formula	symmetry	system	method	remark	result
hexagonal Mn3Sn	No. 194	single scandium impurity atom	DFT-r2SCAN	it replaces Mn	heat of solution at saturation 0.61 eV; change of volume 8.6 Å³ per solute atom; solute moment 0.3 μB
romarchite (SnO)	-	dilute F-on-O substitution	r2SCAN+rVV10	-	heat of solution at saturation 0.74 eV; change of volume -3.5 Å³ per solute atom; strongest binding with a neighbouring vacancy 1.19 eV
TiW3	No. 225	single gallium impurity atom	DFT-r2SCAN	it replaces W	heat of solution at saturation 1.00 eV; change of volume -0.5 Å³ per solute atom
Rh2Al5	No. 194	single copper impurity atom	DFT-r2SCAN	it replaces Rh	heat of solution at saturation 0.22 eV; change of volume -3.2 Å³ per solute atom